DFT (r2SCAN) run on Ta5Mo4Cr (space group P4/mmm) finished: bulk modulus B = 223 GPa
r2SCAN+rVV10 run on YCl2 (space group R3m) finished: bulk modulus B = 28 GPa
DFT (r2SCAN) run on Zr2Fe2Ge2C (space group C2/m) finished: bulk modulus B = 155 GPa
r2SCAN+U run on SrV4O9 (space group P4/n) finished: bulk modulus B = 55 GPa
r2SCAN+U run on BaCuFeF7 (space group C2) finished: bulk modulus B = 67 GPa
DFT (r2SCAN) run on YbNiGa2 (space group Cmcm) finished: bulk modulus B = 81 GPa
DFT (r2SCAN) run on BaSnF4 (space group Amm2) finished: bulk modulus B = 43 GPa
r2SCAN+U run on VSbO2 (space group C2/m) finished: bulk modulus B = 141 GPa
DFT (r2SCAN) run on Y3AgAl3Ge2 (space group P-62m) finished: bulk modulus B = 87 GPa
DFT (r2SCAN) run on Mg4HfAg5 (space group P4/mmm) finished: bulk modulus B = 79 GPa
DFT (r2SCAN) run on Hf2RuIr (space group Cmcm) finished: bulk modulus B = 208 GPa
DFT (r2SCAN) run on Sc2AgAl (space group P4/mmm) finished: bulk modulus B = 84 GPa
r2SCAN+rVV10 run on C2H10Li2N2O8S2 (space group C2/c) finished: bulk modulus B = 36 GPa
DFT (r2SCAN) run on La2Pd8B (space group Amm2) finished: bulk modulus B = 131 GPa
r2SCAN+rVV10 run on KAlPo2 (space group I4/mcm) finished: bulk modulus B = 22 GPa
DFT (r2SCAN) run on Mg2VN3 (space group Cmc2_1) finished: bulk modulus B = 136 GPa
DFT (r2SCAN) run on La2Pd3GaSi4 (space group P-4m2) finished: bulk modulus B = 120 GPa
DFT (r2SCAN) run on Sc4AgZnGa2 (space group R-3m) finished: bulk modulus B = 86 GPa
DFT (r2SCAN) run on rutile-type OsO2 finished: bulk modulus B = 311 GPa
r2SCAN+rVV10 run on BaPdS2 (space group Cmcm) finished: bulk modulus B = 49 GPa
DFT (r2SCAN) run on gamma-MoC finished: bulk modulus B = 364 GPa
r2SCAN+U run on Bi2FeO6 (space group P4_2/mnm) finished: bulk modulus B = 156 GPa
DFT (r2SCAN) run on La2ScIr4Si3 (space group P-4m2) finished: bulk modulus B = 160 GPa
DFT (r2SCAN) run on Cr8Fe (space group I4/mmm) finished: bulk modulus B = 117 GPa